rearranged form of fluorinated monoclinic HfO2(-111), with F, after replacing 1.5 O per nm² by 2 F each, removal of one surface atom as HfF4(g), 1.31 nm² cell
functional: HSE06//r2SCAN+rVV10
remark: not checked against measurements; a rebuilt layer, which a real surface needn't reach; an upper bound
energy cost of removal at the easiest site found, with any ligands abstracted from the surface: 2.05 eV

polar orthorhombic (Pca21) Hf₀.₅Zr₀.₅O₂ with Ti on 9.38% of the cation sites, fully relaxed, single Zr₁₅Hf₁₄Ti₃O₆₄ SQS
functional: HSE06
remark: not checked against measurements
calculated E_g (counting any defect levels): 4.85 eV

Si₂₇C₁₈O₄₅H₅₄ model of organosilicate glass (SiCOH) with a methyl-to-silicon ratio of 2:3, reaction Si-O + HCl → Si-Cl + H-O of one molecule with one Si-O bond, scissile bond of 1.65 Å chosen to give a low-energy transition structure, attacked Si center bearing 3 O and 1 C, departing O 2-fold coordinated by Si with a bond angle of 127°
functional: r2SCAN+rVV10
remark: this method missed its lab check on reaction energies; the glass is a bond-switching model
E(product) − E(empty glass) − E(free molecule): -0.01 eV

an adlayer of SiCl on Si/Ti-terminated C54-TiSi2(131) (axes a < b < c), 1.11 nm² cell
functional: rev-vdW-DF2
Φ(θ = 3.6 nm⁻²): 5.11 eV
average Bader charge per adsorbate at a coverage of 3.6 nm⁻²: -0.35 e
Φ(θ = 5.4 nm⁻²): 5.21 eV
average Bader charge per adsorbate at a coverage of 5.4 nm⁻²: -0.28 e
Φ(θ = 7.2 nm⁻²): 5.36 eV
average Bader charge per adsorbate at a coverage of 7.2 nm⁻²: -0.22 e

otherwise Cl-passivated Si(001)-(2 × 1) surface, reaction SiH3Cl(g) → SiH3* + Cl* (dissociative adsorption) at the two atoms of one dimer (bare Si and bare Si), simulation box cross-sectional area: 2.36 nm2
functional: HSE06-D3(BJ)//r2SCAN+rVV10
remark: its k-points omit Γ, so the gap may be too wide
calculated energy gap of the unreacted thin slab including surface states: 1.56 eV
pre-reaction HOMO level of the slab relative to E_vac: -6.31 eV
lowest unoccupied eigenvalue of the slab prior to the step (E_vac = 0): -4.75 eV
calculated band gap of the thin slab at the transition state (surface states included): 1.96 eV
calculated E_gap (thin slab, incl. surface states, products adsorbed): 2.29 eV

neutral La atom interacting with a neutral Tl atom in vacuum, Φ = V/V_C, with V_C the bare-nucleus Coulomb repulsion, lowest electronic state found
functional: scalar-relativistic r2SCAN
remark: not checked against measurements; r2SCAN's free La atom has a configuration that isn't the lowest in CCSD(T); lacks spin-orbit coupling, which matters here
Coulomb screening function at an internuclear distance of 1.2 Å: 0.00281
Coulomb screening function at an internuclear distance of 1.3 Å: 0.00204
Coulomb screening function at an internuclear distance of 1.4 Å: 0.00151
Coulomb screening function at an internuclear distance of 1.5 Å: 0.00111
Coulomb screening function at an internuclear distance of 1.6 Å: 0.000825
Coulomb screening function at an internuclear distance of 1.8 Å: 0.000440

the gas-phase dissociative ionization e⁻ + LaBr → La + Br⁺ + 2 e⁻
functional: PBE0-D3(BJ)//ωB97X-D3(BJ)
remark: not checked against measurements; includes a large, rough spin-orbit shift; a ground state's spin is unsure; an atom's spin-orbit lowering may be too small
E_th (thermochemical, 0 K): 16.21 eV

amorphous MoO₃ with an OH density of 4.1 nm⁻², as a model of native Mo oxide, tricarbonyl(trimethylenemethane)ruthenium adsorbed on a full inhibitor layer of 3-hexyne (bound by hexyne + H* → C6H11*; 2.7 per nm²), 1.46 nm² of surface per supercell
functional: transition-state theory on HSE06-D3(BJ)//r2SCAN+rVV10
remark: not checked against measurements; one patch of a glass that a learned potential made; with estimated vibrations
log10(k_des/s⁻¹) for molecular desorption at 150 °C: 12.3

amorphous 4:2:3 indium-gallium-zinc oxide, O atom (bonded to 2 Ga and 1 Zn; 1.88 Å from the defect) at interstitial H (charge -1; as a hydroxyl; nearest metals Zn at 2.7 Å, Ga at 2.7 Å, Zn at 2.7 Å, In at 2.8 Å and In at 3.0 Å)
functional: r2SCAN
remark: such values missed their lab check; a learned potential made the glass; metals trap two of the electrons, and in HSE06 such forms are almost never as stable as charge +1; includes a lasting rearrangement of the glass
¹⁷O QCC (C_Q): 4.32 MHz
EFG tensor asymmetry: 0.25

gas-phase DEA channel CH₂FCH₂ + e⁻ → CH₂FCH⁻ (as loosely bound fragments) + H, parent molecule: 2-fluoroethyl radical
functional: r2SCAN-D4//ωB97X-D3(BJ)
remark: not checked against measurements
E_th (thermochemical, 0 K): 2.54 eV

gas-phase reaction WO2(OiPr)2 → WO2H(OiPr) + Me2CO
functional: CCSD(T)//PBE0-D3(BJ)
remark: not checked against measurements
one-step enthalpy of the transition state relative to the reactants at 298 K: 179.0 kJ mol⁻¹

dissociation of adsorbed CH₃CNCH₃ into adsorbed CH₃CNCH₂ and H on the Ni/Si-terminated NiSi(111) surface
functional: harmonic transition-state theory on RPBE//rev-vdW-DF2
remark: the surface itself rearranges
decadic logarithm of the forward rate coefficient in s⁻¹ at 200 °C: -2.4
decadic logarithm of the forward rate coefficient in s⁻¹ at 300 °C: 0.1
decadic logarithm of the forward rate coefficient in s⁻¹ at 400 °C: 1.8
common logarithm of the rate constant of the back reaction in s⁻¹ per site, at 300 °C and unit coverages: 3.6

polar Pca2₁ phase of HfO₂ with 3.12 cat.% Co and compensating vacancies on 1.56% of O sites, no applied stress, one quasirandom Hf₃₁CoO₆₃ supercell, single-domain homogeneous reversal, Pbcm-mediated, O crossing from one side of the cation planes to the other
functional: r2SCAN+rVV10
remark: not checked against measurements
switching barrier E_b: 159.0 meV per formula unit
E_reversed − E_initial (dopants fixed in place): 0.0 meV per formula unit
spontaneous polarization P_s (half the switched charge along c): 66.8 μC/cm²

O vacancy decorated with NH near the interface of amorphous HfO₂ on amorphous InGa₃Zn₂O₈, depth in a-HfO₂ = 0.2 Å, relative to interface 1
functional: r2SCAN
remark: one site in one model; shallow levels aren't counted; the passivant doesn't stay bonded at the defect; includes a wider rearrangement of the stack
stable defect charge from VBM to CBM of amorphous InGa₃Zn₂O₈: 4 e

the aqueous conversion of [Fe(H2NSO3)(H2O)5]²⁺ (octahedral, sextet, ligand bound by 1 sulfuryl O) to [Fe(H3NSO3)(OH)(H2O)4]²⁺ (octahedral, sextet, ligand bound by 1 sulfuryl O, protonated at amide N), balanced by liquid water; ligand, in any protonation state: sulfamate
functional: ωB97M-V/SMD//B3LYP-D4 with 12 explicit outer waters and a learned potential's vibrations
remark: not checked against measurements; unsure by about 10 kJ/mol
ΔG° at 25 °C: 33.0 kJ mol⁻¹

PCH₃ adsorbed on the Cu (111) facet
functional: RPBE//rev-vdW-DF2
remark: the same calculation in rev-vdW-DF2 missed its lab check
formation energy (gas-phase references: CH₄, PH₃, H₂): 0.36 eV